Relaxed structures from a DFT study of Sc on Ga's site at the threading edge (a-type) dislocation in GaN (P63mc)

They can include metastable forms and reference structures, such as a clean host or a free molecule. Learned potentials proposed many of the starting structures, and made any amorphous part.

The defect in the perfect supercell (Ga335N336Sc, charge +2), relaxed in r2SCAN:
672
Lattice="17.5099 -19.2996 0 20.6935 19.2996 0 0 0 10.3674" pbc="T T T"
N 15.917 -14.698 1.95
N 19.103 -14.698 1.95
N 22.289 -14.702 1.946
N 11.141 -11.946 1.947
N 14.322 -11.941 1.948
N 17.51 -11.942 1.946
N 20.698 -11.941 1.948
N 23.88 -11.945 1.948
N 9.55 -9.19 1.947
N 12.732 -9.187 1.948
N 15.918 -9.187 1.947
N 19.103 -9.187 1.947
N 22.288 -9.186 1.948
N 25.471 -9.189 1.948
N 7.959 -6.434 1.947
N 11.142 -6.431 1.948
N 14.326 -6.431 1.948
N 17.51 -6.431 1.947
N 20.695 -6.431 1.947
N 23.879 -6.431 1.948
N 27.061 -6.433 1.948
N 30.244 -6.435 1.948
N 6.369 -3.678 1.947
N 9.552 -3.676 1.948
N 12.735 -3.675 1.948
N 15.919 -3.675 1.948
N 19.102 -3.674 1.948
N 22.286 -3.675 1.948
N 25.469 -3.675 1.948
N 28.652 -3.676 1.947
N 31.835 -3.678 1.947
N 1.596 -0.923 1.95
N 4.779 -0.921 1.946
N 7.962 -0.919 1.947
N 11.144 -0.918 1.948
N 14.327 -0.918 1.948
N 17.51 -0.918 1.948
N 20.694 -0.918 1.948
N 23.877 -0.918 1.948
N 27.059 -0.919 1.947
N 30.242 -0.919 1.947
N 33.425 -0.921 1.946
N 36.608 -0.923 1.95
N 3.189 1.837 1.95
N 6.374 1.84 1.948
N 9.555 1.839 1.948
N 12.737 1.839 1.948
N 15.919 1.839 1.948
N 19.102 1.838 1.948
N 22.285 1.838 1.948
N 25.467 1.839 1.948
N 28.649 1.839 1.948
N 31.83 1.839 1.948
N 35.015 1.836 1.95
N 7.962 4.597 1.948
N 11.145 4.596 1.948
N 14.327 4.595 1.948
N 17.51 4.595 1.948
N 20.693 4.595 1.948
N 23.876 4.595 1.948
N 27.059 4.595 1.947
N 30.242 4.596 1.947
N 33.425 4.597 1.946
N 9.553 7.353 1.948
N 12.735 7.352 1.948
N 15.918 7.351 1.948
N 19.102 7.351 1.948
N 22.285 7.351 1.948
N 25.468 7.351 1.947
N 28.651 7.352 1.947
N 11.143 10.109 1.948
N 14.326 10.107 1.948
N 17.51 10.107 1.948
N 20.693 10.107 1.948
N 23.877 10.107 1.947
N 27.061 10.108 1.948
N 15.917 12.862 1.948
N 19.102 12.863 1.947
N 22.285 12.863 1.947
N 25.47 12.863 1.948
N 17.508 15.617 1.948
N 20.694 15.619 1.946
N 23.879 15.617 1.948
N 17.51 -17.461 2.024
Ga 14.324 -15.621 2.583
Ga 17.51 -15.614 2.608
Ga 20.696 -15.621 2.583
Ga 12.733 -12.864 2.586
Ga 15.916 -12.858 2.586
Ga 19.104 -12.858 2.586
Ga 22.288 -12.863 2.587
Ga 11.142 -10.107 2.587
Ga 14.325 -10.104 2.587
Ga 17.51 -10.104 2.586
Ga 20.696 -10.103 2.587
Ga 23.878 -10.107 2.587
Ga 27.061 -10.108 2.587
Ga 9.551 -7.351 2.587
Ga 25.469 -7.35 2.587
Ga 28.652 -7.352 2.587
Ga 12.734 -7.349 2.587
Ga 15.918 -7.349 2.587
Ga 19.102 -7.348 2.587
Ga 22.286 -7.348 2.587
Ga 4.778 -4.598 2.587
Ga 7.96 -4.595 2.587
Ga 11.143 -4.593 2.587
Ga 14.327 -4.593 2.587
Ga 17.51 -4.593 2.587
Ga 20.694 -4.593 2.587
Ga 23.877 -4.593 2.587
Ga 27.06 -4.594 2.587
Ga 30.243 -4.596 2.587
Ga 3.188 -1.843 2.586
Ga 6.37 -1.839 2.586
Ga 9.553 -1.837 2.587
Ga 12.736 -1.837 2.587
Ga 15.919 -1.836 2.587
Ga 19.102 -1.836 2.587
Ga 22.285 -1.836 2.587
Ga 25.468 -1.837 2.587
Ga 28.651 -1.838 2.587
Ga 31.833 -1.839 2.586
Ga 35.015 -1.843 2.586
Ga 1.599 0.915 2.608
Ga 4.782 0.918 2.586
Ga 7.964 0.92 2.587
Ga 11.145 0.92 2.587
Ga 14.328 0.92 2.587
Ga 17.511 0.92 2.587
Ga 20.693 0.92 2.587
Ga 23.876 0.92 2.587
Ga 27.058 0.92 2.587
Ga 30.24 0.919 2.587
Ga 33.421 0.918 2.586
Ga 36.604 0.915 2.608
Ga 6.37 3.678 2.587
Ga 9.553 3.678 2.587
Ga 12.736 3.677 2.587
Ga 15.919 3.677 2.587
Ga 19.102 3.677 2.587
Ga 22.285 3.677 2.587
Ga 25.468 3.677 2.587
Ga 28.651 3.677 2.587
Ga 31.834 3.678 2.586
Ga 7.961 6.435 2.587
Ga 11.143 6.434 2.587
Ga 14.327 6.434 2.587
Ga 17.51 6.433 2.587
Ga 20.693 6.433 2.587
Ga 23.877 6.433 2.587
Ga 27.06 6.434 2.587
Ga 30.243 6.434 2.587
Ga 12.734 9.19 2.587
Ga 15.918 9.19 2.587
Ga 19.102 9.189 2.587
Ga 22.285 9.19 2.587
Ga 25.469 9.19 2.587
Ga 28.652 9.191 2.587
Ga 14.325 11.946 2.587
Ga 17.509 11.945 2.587
Ga 20.693 11.945 2.587
Ga 23.877 11.946 2.587
Ga 27.062 11.946 2.587
Ga 15.915 14.701 2.587
Ga 19.101 14.702 2.586
Ga 22.286 14.702 2.586
Ga 20.694 17.459 2.583
N 14.324 -15.622 4.535
N 20.697 -15.622 4.535
N 12.733 -12.865 4.539
N 15.917 -12.86 4.538
N 19.104 -12.859 4.538
N 22.287 -12.865 4.539
N 11.142 -10.108 4.539
N 14.325 -10.105 4.539
N 17.51 -10.106 4.539
N 20.695 -10.105 4.539
N 23.878 -10.108 4.539
N 27.061 -10.109 4.539
N 9.552 -7.352 4.539
N 25.469 -7.352 4.539
N 28.652 -7.353 4.539
N 12.734 -7.35 4.539
N 15.918 -7.35 4.539
N 19.102 -7.349 4.539
N 22.286 -7.35 4.539
N 4.779 -4.599 4.539
N 7.961 -4.596 4.539
N 11.144 -4.594 4.539
N 14.327 -4.594 4.539
N 17.511 -4.593 4.539
N 20.694 -4.594 4.539
N 23.877 -4.594 4.539
N 27.06 -4.595 4.539
N 30.243 -4.597 4.539
N 3.189 -1.843 4.538
N 6.37 -1.84 4.539
N 9.553 -1.838 4.539
N 12.736 -1.838 4.539
N 15.919 -1.837 4.539
N 19.102 -1.837 4.539
N 22.285 -1.837 4.539
N 25.468 -1.838 4.539
N 28.651 -1.839 4.539
N 31.834 -1.84 4.539
N 35.015 -1.844 4.538
N 4.782 0.917 4.538
N 7.964 0.918 4.539
N 11.145 0.919 4.539
N 14.328 0.919 4.539
N 17.511 0.919 4.539
N 20.693 0.919 4.539
N 23.876 0.919 4.539
N 27.058 0.919 4.539
N 30.24 0.918 4.539
N 33.422 0.917 4.538
N 6.37 3.677 4.539
N 9.553 3.676 4.539
N 12.736 3.676 4.54
N 15.919 3.676 4.54
N 19.102 3.676 4.539
N 22.285 3.676 4.539
N 25.468 3.676 4.539
N 28.651 3.676 4.539
N 31.834 3.676 4.539
N 7.961 6.434 4.539
N 11.143 6.433 4.539
N 14.327 6.432 4.54
N 17.51 6.432 4.539
N 20.694 6.432 4.539
N 23.877 6.432 4.539
N 27.06 6.433 4.539
N 30.244 6.433 4.539
N 12.734 9.189 4.539
N 15.918 9.189 4.539
N 19.102 9.188 4.539
N 22.285 9.188 4.539
N 25.469 9.189 4.539
N 28.653 9.19 4.539
N 14.325 11.945 4.539
N 17.509 11.945 4.539
N 20.694 11.945 4.539
N 23.878 11.945 4.539
N 27.062 11.945 4.539
N 15.915 14.7 4.539
N 19.101 14.701 4.539
N 22.286 14.701 4.539
N 20.694 17.457 4.535
N 17.51 -15.616 4.561
N 1.598 0.915 4.561
N 36.606 0.915 4.561
Ga 17.51 -17.462 5.191
Ga 15.911 -14.698 5.177
Ga 19.11 -14.697 5.177
Ga 22.288 -14.704 5.178
Ga 11.142 -11.947 5.178
Ga 14.324 -11.944 5.178
Ga 17.51 -11.944 5.178
Ga 20.697 -11.943 5.178
Ga 23.879 -11.947 5.178
Ga 9.551 -9.191 5.178
Ga 12.733 -9.188 5.178
Ga 15.918 -9.188 5.178
Ga 19.103 -9.188 5.178
Ga 22.287 -9.188 5.178
Ga 25.47 -9.19 5.178
Ga 7.96 -6.435 5.178
Ga 11.143 -6.433 5.178
Ga 14.327 -6.432 5.178
Ga 17.511 -6.432 5.178
Ga 20.695 -6.432 5.178
Ga 23.878 -6.432 5.178
Ga 27.061 -6.434 5.178
Ga 30.244 -6.435 5.178
Ga 6.369 -3.679 5.178
Ga 9.552 -3.677 5.178
Ga 12.735 -3.676 5.178
Ga 15.919 -3.676 5.178
Ga 19.102 -3.676 5.178
Ga 22.286 -3.676 5.178
Ga 25.469 -3.676 5.178
Ga 28.652 -3.678 5.178
Ga 31.835 -3.679 5.178
Ga 1.595 -0.931 5.177
Ga 4.778 -0.921 5.178
Ga 7.961 -0.92 5.178
Ga 11.145 -0.92 5.178
Ga 14.328 -0.919 5.179
Ga 17.511 -0.919 5.179
Ga 20.694 -0.919 5.178
Ga 23.877 -0.92 5.178
Ga 27.06 -0.92 5.178
Ga 30.243 -0.921 5.178
Ga 33.426 -0.922 5.178
Ga 36.609 -0.931 5.177
Ga 3.194 1.84 5.177
Ga 6.372 1.838 5.178
Ga 9.554 1.838 5.178
Ga 12.737 1.837 5.179
Ga 15.919 1.837 5.179
Ga 19.102 1.837 5.179
Ga 22.285 1.837 5.178
Ga 25.468 1.837 5.178
Ga 28.65 1.837 5.178
Ga 31.832 1.837 5.178
Ga 35.01 1.84 5.177
Ga 7.961 4.595 5.178
Ga 11.144 4.594 5.179
Ga 14.327 4.594 5.179
Ga 17.511 4.594 5.179
Ga 20.694 4.594 5.179
Ga 23.877 4.594 5.178
Ga 27.06 4.594 5.178
Ga 30.243 4.595 5.178
Ga 33.426 4.596 5.178
Ga 9.552 7.352 5.178
Ga 12.735 7.351 5.179
Ga 15.919 7.35 5.179
Ga 19.102 7.35 5.178
Ga 22.285 7.35 5.178
Ga 25.469 7.351 5.178
Ga 28.652 7.351 5.178
Ga 11.143 10.108 5.178
Ga 14.326 10.107 5.178
Ga 17.51 10.107 5.178
Ga 20.694 10.106 5.178
Ga 23.877 10.107 5.178
Ga 27.061 10.107 5.178
Ga 15.917 12.862 5.178
Ga 19.102 12.863 5.178
Ga 22.286 12.863 5.178
Ga 25.47 12.862 5.178
Ga 17.508 15.617 5.178
Ga 20.694 15.619 5.178
Ga 23.88 15.618 5.178
N 15.906 -14.693 7.125
N 19.115 -14.693 7.125
N 22.29 -14.701 7.132
N 11.14 -11.945 7.131
N 14.322 -11.94 7.13
N 17.51 -11.943 7.132
N 20.699 -11.94 7.13
N 23.88 -11.945 7.131
N 9.55 -9.189 7.131
N 12.732 -9.186 7.131
N 15.918 -9.187 7.131
N 19.103 -9.187 7.131
N 22.289 -9.186 7.131
N 25.471 -9.189 7.131
N 7.959 -6.434 7.131
N 11.142 -6.431 7.131
N 14.326 -6.431 7.131
N 17.51 -6.431 7.131
N 20.695 -6.431 7.131
N 23.879 -6.431 7.131
N 27.061 -6.433 7.131
N 30.244 -6.435 7.131
N 6.369 -3.678 7.131
N 9.552 -3.676 7.131
N 12.735 -3.675 7.131
N 15.919 -3.675 7.131
N 19.102 -3.674 7.131
N 22.286 -3.675 7.131
N 25.469 -3.675 7.131
N 28.652 -3.676 7.131
N 31.835 -3.678 7.131
N 1.595 -0.936 7.125
N 4.778 -0.92 7.132
N 7.962 -0.919 7.131
N 11.145 -0.918 7.131
N 14.327 -0.918 7.131
N 17.51 -0.918 7.131
N 20.694 -0.918 7.131
N 23.877 -0.918 7.131
N 27.059 -0.919 7.131
N 30.242 -0.92 7.131
N 33.425 -0.921 7.132
N 36.608 -0.936 7.125
N 3.2 1.844 7.125
N 6.375 1.84 7.13
N 9.556 1.839 7.131
N 12.737 1.839 7.131
N 15.919 1.839 7.131
N 19.102 1.838 7.131
N 22.285 1.838 7.131
N 25.467 1.839 7.131
N 28.648 1.839 7.131
N 31.828 1.839 7.13
N 35.004 1.844 7.125
N 7.962 4.597 7.131
N 11.145 4.596 7.131
N 14.327 4.595 7.131
N 17.51 4.595 7.131
N 20.693 4.595 7.131
N 23.876 4.595 7.131
N 27.059 4.595 7.131
N 30.241 4.596 7.131
N 33.424 4.598 7.132
N 9.553 7.353 7.131
N 12.735 7.352 7.131
N 15.918 7.351 7.131
N 19.102 7.351 7.131
N 22.285 7.351 7.131
N 25.468 7.351 7.131
N 28.651 7.352 7.131
N 11.143 10.109 7.131
N 14.326 10.107 7.131
N 17.51 10.107 7.131
N 20.693 10.107 7.131
N 23.877 10.107 7.131
N 27.061 10.108 7.131
N 15.917 12.862 7.131
N 19.101 12.862 7.131
N 22.286 12.862 7.131
N 25.47 12.862 7.131
N 17.507 15.616 7.13
N 20.694 15.618 7.132
N 23.88 15.616 7.13
N 17.51 -17.461 7.168
Ga 14.323 -15.62 7.771
Ga 17.51 -15.587 7.753
Ga 20.697 -15.62 7.771
Ga 12.732 -12.863 7.77
Ga 15.914 -12.856 7.771
Ga 19.107 -12.855 7.771
Ga 22.288 -12.862 7.77
Ga 11.142 -10.107 7.77
Ga 14.324 -10.103 7.77
Ga 17.51 -10.104 7.77
Ga 20.696 -10.102 7.77
Ga 23.879 -10.106 7.77
Ga 27.061 -10.108 7.77
Ga 9.551 -7.351 7.77
Ga 25.469 -7.35 7.77
Ga 28.652 -7.352 7.77
Ga 12.734 -7.348 7.77
Ga 15.918 -7.348 7.77
Ga 19.102 -7.348 7.77
Ga 22.287 -7.348 7.77
Ga 4.778 -4.6 7.77
Ga 7.961 -4.595 7.77
Ga 11.143 -4.593 7.77
Ga 14.327 -4.593 7.77
Ga 17.51 -4.593 7.77
Ga 20.694 -4.593 7.77
Ga 23.877 -4.593 7.77
Ga 27.06 -4.594 7.77
Ga 30.243 -4.596 7.77
Ga 3.189 -1.847 7.771
Ga 6.371 -1.839 7.77
Ga 9.553 -1.837 7.77
Ga 12.736 -1.837 7.77
Ga 15.919 -1.836 7.77
Ga 19.102 -1.836 7.77
Ga 22.285 -1.836 7.77
Ga 25.468 -1.837 7.77
Ga 28.65 -1.838 7.77
Ga 31.833 -1.84 7.77
Ga 35.014 -1.847 7.771
Ga 1.622 0.902 7.752
Ga 4.786 0.919 7.771
Ga 7.965 0.92 7.77
Ga 11.146 0.92 7.77
Ga 14.328 0.92 7.77
Ga 17.511 0.92 7.771
Ga 20.693 0.92 7.77
Ga 23.876 0.92 7.77
Ga 27.058 0.92 7.77
Ga 30.239 0.919 7.77
Ga 33.418 0.919 7.771
Ga 36.581 0.902 7.752
Ga 6.371 3.678 7.77
Ga 9.553 3.678 7.77
Ga 12.736 3.677 7.77
Ga 15.919 3.677 7.771
Ga 19.102 3.677 7.77
Ga 22.285 3.677 7.77
Ga 25.468 3.677 7.77
Ga 28.65 3.677 7.77
Ga 31.833 3.677 7.77
Ga 7.961 6.435 7.77
Ga 11.144 6.434 7.77
Ga 14.327 6.433 7.77
Ga 17.51 6.433 7.77
Ga 20.693 6.433 7.77
Ga 23.876 6.433 7.77
Ga 27.06 6.434 7.77
Ga 30.243 6.435 7.77
Ga 12.734 9.19 7.77
Ga 15.918 9.189 7.77
Ga 19.101 9.189 7.77
Ga 22.285 9.189 7.77
Ga 25.469 9.19 7.77
Ga 28.652 9.191 7.77
Ga 14.325 11.945 7.77
Ga 17.509 11.945 7.77
Ga 20.693 11.945 7.77
Ga 23.878 11.945 7.77
Ga 27.062 11.946 7.77
Ga 15.915 14.7 7.77
Ga 19.101 14.701 7.77
Ga 22.286 14.701 7.77
Ga 20.694 17.457 7.771
N 14.325 -15.623 9.726
N 20.696 -15.622 9.726
N 17.51 -15.502 9.689
N 12.731 -12.863 9.723
N 22.29 -12.862 9.723
N 15.905 -12.835 9.723
N 19.115 -12.835 9.723
N 11.142 -10.108 9.723
N 14.322 -10.097 9.722
N 17.511 -10.099 9.722
N 20.699 -10.096 9.722
N 23.879 -10.107 9.723
N 27.062 -10.109 9.723
N 9.552 -7.352 9.723
N 25.469 -7.351 9.723
N 28.652 -7.354 9.723
N 12.733 -7.347 9.723
N 15.918 -7.347 9.723
N 19.103 -7.347 9.723
N 22.288 -7.347 9.723
N 4.784 -4.606 9.722
N 7.963 -4.598 9.723
N 11.144 -4.594 9.723
N 14.327 -4.593 9.723
N 17.511 -4.593 9.723
N 20.694 -4.593 9.723
N 23.877 -4.593 9.723
N 27.059 -4.596 9.723
N 30.241 -4.598 9.723
N 3.204 -1.866 9.723
N 35 -1.866 9.722
N 6.376 -1.843 9.722
N 9.555 -1.839 9.723
N 12.737 -1.838 9.723
N 15.919 -1.837 9.723
N 19.102 -1.837 9.723
N 22.285 -1.837 9.723
N 25.467 -1.838 9.723
N 28.648 -1.84 9.723
N 31.828 -1.844 9.722
N 1.697 0.858 9.689
N 4.809 0.915 9.723
N 7.972 0.918 9.722
N 11.149 0.919 9.723
N 14.329 0.919 9.723
N 17.511 0.919 9.723
N 20.693 0.919 9.723
N 23.875 0.919 9.723
N 27.055 0.918 9.723
N 30.231 0.917 9.722
N 33.395 0.914 9.723
N 36.507 0.857 9.689
N 6.373 3.678 9.723
N 9.554 3.676 9.723
N 12.736 3.676 9.723
N 15.919 3.676 9.723
N 19.102 3.676 9.723
N 22.285 3.676 9.723
N 25.467 3.676 9.723
N 28.65 3.676 9.723
N 31.831 3.677 9.723
N 7.962 6.435 9.723
N 11.144 6.433 9.723
N 14.327 6.432 9.723
N 17.51 6.432 9.723
N 20.694 6.432 9.723
N 23.877 6.432 9.723
N 27.06 6.433 9.723
N 30.242 6.434 9.723
N 12.734 9.188 9.723
N 15.918 9.188 9.723
N 19.102 9.188 9.723
N 22.285 9.188 9.723
N 25.469 9.188 9.723
N 28.653 9.189 9.723
N 14.323 11.942 9.723
N 17.509 11.943 9.723
N 20.694 11.943 9.723
N 23.878 11.944 9.723
N 27.064 11.943 9.723
N 15.91 14.693 9.722
N 19.1 14.698 9.723
N 22.287 14.698 9.723
N 20.694 17.458 9.726
Sc 17.51 -17.462 10.318
Ga 15.907 -14.667 10.36
Ga 19.114 -14.667 10.36
Ga 22.29 -14.702 10.361
Ga 11.14 -11.946 10.362
Ga 14.316 -11.932 10.363
Ga 17.51 -11.937 10.36
Ga 20.704 -11.931 10.363
Ga 23.881 -11.946 10.362
Ga 9.55 -9.191 10.362
Ga 12.731 -9.184 10.362
Ga 15.917 -9.185 10.362
Ga 19.104 -9.185 10.362
Ga 22.29 -9.184 10.362
Ga 25.471 -9.19 10.362
Ga 7.96 -6.436 10.362
Ga 11.142 -6.432 10.362
Ga 14.326 -6.431 10.362
Ga 17.511 -6.431 10.362
Ga 20.695 -6.431 10.362
Ga 23.879 -6.431 10.362
Ga 27.061 -6.434 10.362
Ga 30.243 -6.436 10.362
Ga 6.371 -3.681 10.362
Ga 9.553 -3.677 10.362
Ga 12.736 -3.676 10.362
Ga 15.919 -3.675 10.362
Ga 19.102 -3.675 10.362
Ga 22.286 -3.675 10.362
Ga 25.469 -3.676 10.362
Ga 28.651 -3.678 10.362
Ga 31.833 -3.681 10.362
Ga 1.618 -0.949 10.36
Ga 4.785 -0.925 10.36
Ga 7.964 -0.921 10.362
Ga 11.146 -0.92 10.362
Ga 14.328 -0.919 10.362
Ga 17.511 -0.919 10.362
Ga 20.694 -0.919 10.362
Ga 23.876 -0.919 10.362
Ga 27.059 -0.92 10.362
Ga 30.239 -0.921 10.362
Ga 33.419 -0.926 10.36
Ga 36.586 -0.949 10.36
Ga 3.222 1.829 10.36
Ga 6.386 1.839 10.363
Ga 9.559 1.838 10.362
Ga 12.738 1.838 10.362
Ga 15.92 1.837 10.362
Ga 19.102 1.837 10.362
Ga 22.284 1.837 10.362
Ga 25.466 1.837 10.362
Ga 28.645 1.837 10.362
Ga 31.818 1.838 10.363
Ga 34.982 1.829 10.36
Ga 7.963 4.596 10.362
Ga 11.145 4.595 10.362
Ga 14.328 4.594 10.362
Ga 17.511 4.594 10.362
Ga 20.693 4.594 10.362
Ga 23.876 4.594 10.362
Ga 27.059 4.594 10.362
Ga 30.241 4.596 10.362
Ga 33.424 4.597 10.361
Ga 15.919 7.35 10.362
Ga 19.102 7.35 10.362
Ga 22.285 7.35 10.362
Ga 9.553 7.352 10.362
Ga 12.735 7.35 10.362
Ga 25.468 7.35 10.362
Ga 28.651 7.351 10.362
Ga 11.143 10.108 10.362
Ga 14.326 10.105 10.362
Ga 17.51 10.105 10.362
Ga 20.694 10.105 10.362
Ga 23.877 10.106 10.362
Ga 27.061 10.106 10.362
Ga 15.915 12.858 10.362
Ga 19.102 12.86 10.362
Ga 22.285 12.861 10.362
Ga 25.472 12.858 10.362
Ga 17.502 15.605 10.363
Ga 20.694 15.616 10.361
Ga 23.886 15.605 10.363
